Simulation summary

crystal & space group & case & method & remark & result \\
\hline
orthorhombic LuSi & Cmcm & r²SCAN meta-GGA geometry, axes labelled b, a, c from longest to shortest & PBEsol + Boltzmann transport with a constant mean free path & the same calculation in r2SCAN missed its lab check; so anisotropic that a polycrystal's value can lie far from the mean & apparent carrier concentration from the magnitude of the mean Hall coefficient at 295 K 26.3 ×10²² cm⁻³; Hall mobility at 295 K divided by the mean free path in nm 0.151 cm² V⁻¹ s⁻¹ \\
vacancy-compensated Tb-doped Pca2₁ ZrO2, Tb on 6.25% of cation sites and vacancies on 1.56% of O sites & - & 0 GPa, Zr30Tb2O63 quasirandom supercell, single configuration & r²SCAN & not checked against measurements & mean optical dielectric constant 4.95 \\